At the TASK level, RbAgH2Br4(010) [I222, no. 23] (8.1 Å slab) shows a valence band maximum below the vacuum level of 6.4 eV.
According to DFT-HSE06, Sc4TiO4Se4(100) [C2/m, no. 12] (13.1 Å slab) (remark: doubtful: it includes the strain energy of another functional's geometry) has a γ_surf of 0.9 J/m2.
According to DFT-PBEsol, a neutral Pd interstitial in PtPdTeSe3 [Pc] (24-atom cell) has a mean density of states in a window of roughly ±0.4 eV centred on E_F of 0.382 states/eV per atom.
At the MS-PBEl level, Zr2Nb2C3(001) [C2/m, no. 12] (16.0 Å slab) shows a WF of 3.4 eV.
At the DFT-r2SCAN level, the (001) surface of RuGa2 [Fddd] (10.8 Å film) shows a γ_surf of 1.8 J/m2.
According to DFT-HSE06, ordered Cs0.5Rb0.5HBrCl [C2, no. 5] has a θ_D from elastic constants of 129.1 K.
At the DFT-r2SCAN level, the point defect Pd_Pt (site 2 of 5) in Pt12GaSn3 [P4/mmm, no. 123] (1/24 substitution) shows an a-axis length of 4.000 Å, a lattice parameter c of 15.95 Å, a doped-site bond distance d_avg, averaged over the 12 nearest neighbours of 2.839 Å and a relative variation of the volume per atom of -0.099 %.
At the HSE03+SOC level, the (100) surface of CaMgGe [Pnma] (18.5 Å film) shows a γ_surf of 0.8 J/m2.
At the DFT-PBEsol level, the point defect In_Sn in MgGa2SnN4 [I-42m, no. 121] (1/4 substitution) shows a ΔE_sub of 1.7 eV.
According to OFR2, rock salt TiN [Fm-3m, no. 225] has a mean density of states in a window of roughly ±0.4 eV centred on E_F of 0.409 states/eV per atom.
At the DFT-PBEsol level, the point defect Au_Mg in MgAg2GeO4 [I-4, no. 82] (1/4 substitution) (remark: doubtful: the moment doesn't fit the electron count, so bands are partly filled on this k-mesh) shows a total spin moment per cell of 0.769 μ_B and a highest spin magnetic moment among all atomic sites of 0.114 μ_B.
According to DFT-r2SCAN, the point defect Sn_Bi in Bi-I (1/32 substitution) (remark: doubtful) has a mean density of states in a window of roughly ±0.4 eV centred on E_F of 0.215 states/eV per atom.